{"formula": "wurtzite ZnO with Be on 25% of the cation sites", "case": "(0001) film at -1% biaxial strain, one quasi-random Zn36Be12O48 cell", "xc": "r²SCAN+rVV10", "internal parameter u averaged over the cell": 0.3760}
{"formula": "the reactant complex of the gas-phase addition WOCl4 + HCOOH → W(HCOO)(OH)Cl4", "case": "singlet", "xc": "ωB97X-D3(BJ)", "hydrogen–oxygen distance for the bond that the reaction cleaves [Å]": 0.99, "Mayer bond order (MBO) of the H–O bond cleaved during the reaction": 0.89, "W-O bond distance (bond that forms during the reaction) [Å]": 2.36, "W-O MBO (bond formed on reaction)": 0.26, "H-O bond distance (bond that forms during the reaction) [Å]": 4.54, "H-O MBO (bond formed on reaction)": 0.00}
{"formula": "K-for-Ta substitution in amorphous Ru37Ta37N26", "case": "mean over sites", "xc": "r²SCAN", "remark": "not checked against measurements; a learned potential made the glass; only 2 sites gave a value", "E_f of the substitutional defect relative to bulk K and bulk Ta [eV]": 3.34}
{"formula": "amorphous gallium zinc oxide with an atomic Ga:Zn ratio of 1:5", "case": "O atom (bonded to 4 Zn; 3.26 Å from the defect) at an O vacancy holding two H (charge +2; as one H on metal and a hydroxyl; the missing O was bonded to 4 Zn; nearest metals Zn at 1.9 Å, Zn at 2.0 Å, Zn at 2.4 Å, Zn at 2.7 Å and Zn at 3.5 Å)", "xc": "r²SCAN", "remark": "not checked against measurements; a learned potential made the glass; without the cell's charged background, about 0.2 eV higher per unit of positive charge; with the core hole its sign may differ", "ΔEB(O 1s, initial state) with respect to the pristine-film O average [eV]": 0.11, "O 1s binding energy shift without final-state effects, relative to the same atom in the absence of the defect [eV]": 0.06}
{"formula": "F⁻-induced In–O bond scission in the In2O3 model cluster InCl2(H2O)-OIn(OH)2(H2O) in water", "case": "3 further explicit waters, etchant at 1 mol/L, a path on which the metal first binds the new group", "xc": "ωB97M-V/SMD//B3LYP-D4", "remark": "this method missed its lab check; the metal has fewer neighbors than in many solids, so may react far more easily than its film; the metal may hold too few waters; ωB97M-V's barriers on metals are below measured ones; forms with a further bridge, which can be much lower, were left out", "gas-phase electronic contribution to ΔG‡ at 25 °C [kJ mol⁻¹]": 57.4, "continuum solvation contribution to the Gibbs energy of activation at 25 °C [kJ mol⁻¹]": -15.3, "vibrational zero-point term in the activation Gibbs energy at T = 25 °C [kJ mol⁻¹]": -0.3, "ΔH‡_thermal (25 °C, excl. ZPE) [kJ mol⁻¹]": -1.0, "ΔG‡ − ΔH‡ at 25 °C (entropic term, −TΔS‡) [kJ mol⁻¹]": 0.8}
{"formula": "H loss from adsorbed CH3OH to give CH3O* and H* on Ru(0001) after preadsorption of 1.3 C5H5 per nm²", "case": "1.59 nm² cell", "xc": "harmonic transition-state theory on r²SCAN+rVV10//rev-vdW-DF2", "remark": "the same calculation in rev-vdW-DF2 missed its lab check on clean surfaces' barriers", "log10 of the forward rate constant in s⁻¹ at 200 °C": 7.9, "log10 of the forward rate constant in s⁻¹ at 300 °C": 8.8, "log10 of the forward rate constant in s⁻¹ at 400 °C": 9.4, "log10(k_rev/s⁻¹) at 300 °C, per site at unit coverages": 2.0}
{"formula": "gas-phase protolysis MgCp2 + HCOOH → Mg(HCOO)Cp + CpH", "xc": "r²SCAN-D4//ωB97X-D3(BJ)", "ΔHr(T = 298 K) [kJ mol⁻¹]": -60.9}
{"formula": "low-cristobalite SiO2(101) (single-silanol coverage: 4.9 nm⁻²)", "case": "band of the O-H stretch of weakly hydrogen-bonded OH bonded to Si (the higher in wavenumber of 2 such; 2 modes per cell) at the reacting site after the step Sn-O-H* + HfCl4 → Sn-O-HfCl3* + HCl (earlier: SnCl4 binds at O-H and loses Cl as HCl, then H2O replaces the grafted group's Cl with OH, releasing HCl (three times)), 1.6 nm² cell", "xc": "r²SCAN+rVV10", "remark": "such values missed their lab check in r2SCAN+rVV10; the product may have lower forms; rough for a hydrogen-bonded group", "anharmonic frequency (Morse estimate) [cm-1]": 3570}
{"formula": "O-vacancy defect close to the Al2O3 (amorphous)/ZnO(11-20) heterointerface", "case": "0.8 Å into the amorphous Al2O3 from interface 2, at a site bonded to 2 Al + 1 Zn", "xc": "HISS", "remark": "one site in one model; one charge is only metastable; includes a wider rearrangement of the stack; not converged with the cell's size; a lower structure may be missing; the same calculation in HSE06 missed its lab check", "E(+2/+1) − EV, with EV of ZnO [eV]": 4.58, "E(+2/0) − EV, with EV of ZnO [eV]": 3.76}
{"formula": "V2N", "sg": "P-31m", "case": "F trapped at a vacancy of N, the lowest of the inequivalent N sites, F next to 6 V, including the vacancy's formation, F taken from HF with release of H2, removed N referred to the pure element", "xc": "PBEsol on rescaled r²SCAN geometries", "remark": "not checked against measurements", "dissolution energy neglecting zero-point vibrations [eV]": 5.12, "dissolution energy with r2SCAN zero-point correction [eV]": 5.07}
{"formula": "Ge dangling bond (backed by two Si and one Ge) with B in place of the Ge near the interface of SiO2 on relaxed Si0.25Ge0.75(001)", "case": "1.4 Å into the Si0.25Ge0.75 from interface 1", "xc": "r²SCAN", "remark": "one site in one model; not checked against measurements", "passivation reaction energy (negative if exothermic) exchanging atoms with α-rhombohedral B and Ge (Fermi level at mid-gap of Si0.25Ge0.75) [eV]": 0.57}
{"formula": "GeO2 on (001) germanium", "case": "Ge atom (bonded to 1 F at 1.73 Å, 1 O at 1.74 Å and 2 Ge at 2.43 to 2.47 Å; bonded to the added F; 0.9 Å into the Ge from the interface) at a Ge dangling bond (backed by two Ge and one O) with added F (charge 0; 0.1 Å into the Ge from the interface) in a stack", "xc": "HSE06 ΔSCF", "remark": "atoms' shifts narrowly missed their lab check; one small model of the interface", "Ge 2p chemical shift relative to the same atom in the absence of the defect [eV]": 0.58}
{"formula": "missing In atom near the Al2O3/InP(001) interface, In-terminated on the InP side", "case": "1.2 Å into the InP from interface 1, the upper cation-terminated (001) face of InP against Al2O3, at a site bonded to 2 O + 2 P", "xc": "HSE06", "remark": "one site in one model; this method missed its lab check", "effective correlation energy U for defect charge q = -2 [eV]": -0.11}
{"formula": "amorphous In-Ga-Zn-O (In:Ga:Zn = 2:3:1)", "case": "O atom (bonded to 3 Ga; to 1 In and 2 Ga without the defect; 2.64 Å from the defect) at an O vacancy holding two H (charge 0; as two H on metals; the missing O was bonded to 2 In and 1 Ga; nearest metals Ga at 1.8 Å, In at 2.1 Å, In at 2.5 Å, Ga at 3.0 Å and Zn at 3.0 Å)", "xc": "r²SCAN", "remark": "not checked against measurements; a learned potential made the glass; with the core hole its sign may differ", "ΔEB(O 1s, initial state) with respect to the pristine-film O average [eV]": 0.28, "O 1s binding energy shift without final-state effects, relative to the same atom in the absence of the defect [eV]": 0.57}
{"formula": "silicon (100) surface (2×1) whose dimers each carry one hydrogen atom and one OH group, with all the groups on the same side of the row", "case": "F atom (bonded to Si; one of 2 alike) of intact adsorbed SiF2, coverage 0.85 per nm²", "xc": "r²SCAN+rVV10", "remark": "the surface is metastable, as it has a lower form; at best metastable, as a reacted form is lower", "F-Si bond distance [Å]": 1.65, "height along the surface normal, measured from the adsorbate-free slab's topmost heavy atom [Å]": -0.2}
{"formula": "4H-silicon carbide", "case": "F–Ge defect pair (FC–GeSi), 4H polytype, charge 0, spin 1/2, on the hexagonal site of Si and the quasi-cubic site of C, about C1 symmetry, nucleus: C with 4 Si at 1.83 to 1.89 Å, 1.83 Å from the atom with the most spin", "xc": "HSE06", "¹³C isotropic hyperfine parameter a_iso [MHz]": 24.7, "dipolar ¹³C hyperfine coupling constant T (A∥ = a_iso + 2T) [MHz]": 2.27, "Voronoi spin population of the atom [electrons]": 0.031, "s contribution to the site's PAW-sphere spin magnetisation [electrons]": 0.003, "spin-up minus spin-down p occupation in the atom's PAW sphere [electrons]": 0.003}
{"formula": "clean TiN(100) surface after addition of 8.4 O/nm²", "case": "recoil ejection of TiO4 from the surface, kick along the outward normal to the group TiO4 as a whole with ligands that it shared with its neighbours, which has 1 Ti-N and 4 O-Ti bonds to the surface and whose Ti lies 0.25 Å below the highest atom, 0.71 nm² cell at 0 K", "xc": "RPBE on r²SCAN geometries", "remark": "not checked against measurements", "unrelaxed removal energy of neutral TiO4 (all atoms fixed) [eV]": 19.70}
{"formula": "quartz-type germanium dioxide", "case": "substitutional Br on the O site (BrO)", "xc": "DD-RSH-CAM", "remark": "a further charge may be stable; this method missed its lab check", "lowest stable net charge [e]": -1}
{"formula": "reaction Ni(CH3NC(CH3)NCH2)(Me-amd)* → Ni(Me-amd)* + CH3NC(CH3)NCH2* on Ni/Si-terminated NiSi(010) (axes b < a < c)", "case": "Me-amd: N,N'-dimethylacetamidinate", "xc": "rev-vdW-DF2", "remark": "this method puts whole depositions too far uphill; the surface itself rearranges", "reaction energy E_rxn, non-interacting separate adsorbates [eV]": -1.27}
{"formula": "amorphous gallium zinc oxide with an atomic Ga:Zn ratio of 5:1", "case": "Ga atom (bonded to 4 O; 2.90 Å from the defect) at interstitial H (charge +1; as a hydroxyl; nearest metals Ga at 2.3 Å, Ga at 2.4 Å, Ga at 2.7 Å, Ga at 2.9 Å and Ga at 3.1 Å)", "xc": "r²SCAN", "remark": "not checked against measurements; a learned potential made the glass; without the cell's charged background, about 0.2 eV higher per unit of positive charge; with the core hole its sign may differ", "ΔEB(Ga 1s, initial state) with respect to the pristine-film Ga average [eV]": 0.24, "Ga 1s binding energy shift without final-state effects, relative to the same atom in the absence of the defect [eV]": 0.10}
{"formula": "Al_Zn-doped Zn2SnO4 (P4122) at 12.5% site fraction, 3.1×10²¹ Al/cm³", "case": "periodic array of neutral dopants, site beside 6 O, at the undoped r2SCAN lattice, no spin-orbit coupling", "xc": "r²SCAN", "remark": "not checked against measurements; the valence band edge is ill-defined", "energy shift upon doping of the lowest component of the split valence band maximum [eV]": -1.587, "spectral weight w of the lowest-lying state split from the VB edge [%]": 9, "energy shift upon doping of the second-lowest component of the split valence band maximum [eV]": -0.095, "spectral weight in the next-to-lowest level arising from valence band edge splitting [%]": 48, "energy shift with doping of the third-lowest level split from the valence band edge [eV]": 0.071, "spectral weight of the third-lowest split valence-band-edge level [%]": 26}
{"formula": "reaction H2* → 2 H* on Si-terminated TaSi2(10-12) precovered with 15.7 H per nm²", "case": "1.53 nm² cell", "xc": "harmonic transition-state theory on r²SCAN+rVV10//rev-vdW-DF2", "remark": "the same calculation in rev-vdW-DF2 missed its lab check on clean surfaces' barriers; the layer has a lower arrangement that the search missed; the surface itself rearranges; counts from the reactant's rearranged layer; the search may have missed a lower arrangement of the layer; DFT didn't follow the whole path", "log10(sr) at 300 °C, with sr the reactive sticking coefficient without blocking by the layer": -10.3}
{"formula": "gaseous Co(CO)(NO)(NCMe)", "case": "name: (acetonitrile)(carbonyl)(nitrosyl)cobalt", "xc": "PBE0-D3(BJ)//ωB97X-D3(BJ)", "remark": "not checked against measurements", "VDE of the rearranged anion [eV]": 1.97}
{"formula": "originally bare GaN(10-10) in which 3.0 N per nm² were replaced by 3 F apiece", "case": "0.99 nm² cell", "xc": "r²SCAN+rVV10", "remark": "from a provisional projection", "F-Ga ICOHP (avg.), added F attached to 1 Ga [eV]": -7.57, "⟨ICOBI⟩(F–Ga), added F, CN_Ga = 1": 0.73}